Calculated properties

CsYHgBr6 in P312
functional: r²SCAN+D3(BJ)
average volume per atom: 40.2 Å^3/atom

Zr₂AuAg in I4/mmm
functional: DFT (PBEsol)
average volume per atom: 18.9 Å^3/atom

Ir₄Ga₃Zn in P4/mmm
functional: PET-OMat-S (machine-learned potential)
average volume per atom: 14.2 Å^3/atom

Sc₅Nb₂O₁₂ in C2/m, (100) plane strained biaxially by -1.5%
functional: hybrid DFT (HSE06)
average volume per atom: 11.3 Å^3/atom

SrZnGaN in P4/nmm
functional: DFT (PBEsol)
average volume per atom: 17.8 Å^3/atom

Li₂YBiTe₄ in P2/m
functional: PET-OMat-S (machine-learned potential)
average volume per atom: 29.5 Å^3/atom

ordered GaP₀.₂Sb₀.₈ in Cm
functional: DFT (PBEsol)
average volume per atom: 26.6 Å^3/atom

BaMgS₂ in Cmcm
functional: PBEsol+D3
average volume per atom: 25.2 Å^3/atom